## NbTiN<sub>2</sub> (I4<sub>1</sub>/amd), (001) surface plane, film thickness 10.7 Å
GGA-PBE results
work function φ: 2.87 eV

## GaInAlPSb<sub>2</sub> (C222<sub>1</sub>), (110) surface plane, film thickness 5.7 Å
PBE0@PBE results
theoretical energy gap: 1.83 eV

## CrSb2 (Pnnm), (010) surface, 10.1 Å film
GGA-PBEsol results
work function φ: 4.61 eV

## paratellurite (TeO<sub>2</sub>), (101) surface plane, film thickness 8.1 Å
HSE results
ionization potential: 6.82 eV

## B1 HfC, (110) surface plane, film thickness 13.0 Å
DFT-LDA results
remark: doubtful: it includes the strain energy of another functional's geometry
E<sub>surf</sub>: 4.07 J m⁻²
measured: HfC (phase not stated): mean surface energy 2.13 J/m² (1723 K, multiphase equilibrium)

## rock-salt CsCl (Fm-3m), neutral Cl vacancy, 32-atom cell
GGA-PBE results
maximum local spin moment: 0.160 μB

## BaPd2PAs (P4/mmm), S substituting for P, 12.5% S
GGA-PBEsol results
lattice constant a: 4.264 Å
c-axis lattice parameter: 11.36 Å
mean distance between the dopant and its 5 nearest neighbours: 2.553 Å
per-atom volume change ΔV/V<sub>0</sub>: -0.643 %

## Cu<sub>3</sub>Ni<sub>2</sub> (C2/m)
SevenNet-l3i5 (machine-learned potential) results
incompressibility: 159 GPa

## TiO2(B) (C2/m), (100) surface, 11.6 Å film
GGA-PBE results
ionization potential: 6.14 eV
measured: TiO2 (phase not stated): ionisation energy 7.3 eV

## alpha-SnS (Pnma), substitutional chlorine on the sulfur site, (100)-oriented, in-plane biaxial strain of +2.4%, 1 of 16 sites doped
rVV10 results
lattice constant a: 11.36 Å
b: 4.162 Å
c-axis lattice parameter: 4.541 Å
mean distance between the dopant and its 3 nearest neighbours: 2.972 Å
per-atom volume change ΔV/V<sub>0</sub>: 0.276 %

## PbSnPCl (P2/m)
GGA-PBEsol results
ΔH<sub>f</sub>: -0.40 eV/atom

## GaNaSiGeO<sub>6</sub> (C2)
revPBE+D3(BJ) results
remark: doubtful: it includes the strain energy of another functional's geometry
excess enthalpy over a mechanical mixture of C2/c NaGaSi<sub>2</sub>O<sub>6</sub> and C2/c NaGaGe<sub>2</sub>O<sub>6</sub>: 4.872 meV per atom